Computed values

| Formula | Space group | System | Method | Average volume per atom [Å3/atom] |
|---|---|---|---|---|
| ordered Cu$_{2}$Zn$_{0.5}$Hg$_{0.5}$GeSSe$_{3}$ | Cm | +1.5% equibiaxial strain in (001) | r2SCAN | 22 |
| HfSiC$_{2}$ | Pmc2$_{1}$ | - | PET-MAD-S 1.6 (machine-learned potential) | 13 |
| ZrW$_{3}$S$_{6}$Te$_{2}$ | Imm2 | +2% strain applied along the [001] axis | r2SCAN+D3(BJ) | 21 |
| W$_{5}$Se$_{8}$ | C2/m | - | PBEsol | 19 |